DFT results

* a Ti vacancy in a stack of amorphous HfO2 between TiN(001) electrodes with 5.2 more O per nm², in the electrode's outer plane at interface 1, at a site bonded to 5 N + 1 O, 8.6×10¹³ per cm²: LAK (remark: one site in one model; includes another atom's leaving its site; not checked against measurements) formation energy at the electrode's Fermi level (against hcp Ti) 3.65 eV